Computed values

crystal	symmetry	system	theory	remark	result
Ba3GdInS6	R-3c	-	r2SCAN + SOC	-	magnetocrystalline anisotropy K -0.16 MJ/m³; magnetocrystalline anisotropy energy -0.30 meV per magnetic atom
TiS3	P21/m	arsenic substituting for sulfur (As_S), at (0.03, 0.25, 0.82) on a 2e lattice site	HSE06 hybrid DFT	-	ε(0/-1) − Ev 0.62 eV; Ec − ε(0/-1) 0.47 eV
KMgPaTe3	P21/m	-	r2SCAN+rVV10	-	calculated band gap Eg 0.29 eV
Ba3Ru2OsO9	R-3m	-	r2SCAN meta-GGA	-	abs(CQ) for Os 50.4 MHz; highest NQR transition frequency for Os 25.2 MHz
BaIr2Si9	C2/c	-	r2SCAN meta-GGA	-	electric field gradient asymmetry η at the barium nucleus 0.10
La3IrGa3Ge2	P-62m	193Ir Mössbauer spectrum	r2SCAN meta-GGA	-	quadrupolar splitting for Ir 0.45 mm/s; principal EFG component Vzz at the Ir site 2.91 ×10²¹ V/m²; electric field gradient asymmetry η at the iridium nucleus 0.00
MoO3	Pna21	W on Mo's site, in the growth that favours it most	r2SCAN with HSE06 band edges	-	defect formation energy with EF halfway between the VBM and CBM 0.07 eV
Ba3ZnNb2O9	P-3m1	niobium-on-zinc antisite (Nb_Zn)	r2SCAN with HSE06 band edges	further charges may be stable	emission FWHM at 300 K for hole capture in charge state +2 0.63 eV
HgSe	Pnma	-	r2SCAN+rVV10	-	principal EFG component Vzz at the Hg site 53.0 ×10²¹ V/m²; electric field gradient asymmetry η at the mercury nucleus 0.23; abs(CQ) for Hg 496 MHz; highest NQR transition frequency for Hg 250 MHz
CsF2	I4/mmm	-	r2SCAN shifted to the HSE06 gap	-	Abbe's number 27
F-43m ZnTe(110) on Fm-3m PbTe(100)	-	-	r2SCAN+rVV10 with HSE06 band edges	this method missed its lab check	VBO (ZnTe − PbTe) -0.25 eV; CBO (ZnTe − PbTe) 1.58 eV
Ta2NbFe8Ga	P3m1	-	r2SCAN + SOC	-	Nb orbital moment for magnetization along the c axis -0.028 Bohr magnetons; Ga orbital moment for magnetization along the c axis -0.003 Bohr magnetons; μ_orb of Nb (spins ∥ a) -0.030 Bohr magnetons; μ_orb of Ga (spins ∥ a) -0.004 Bohr magnetons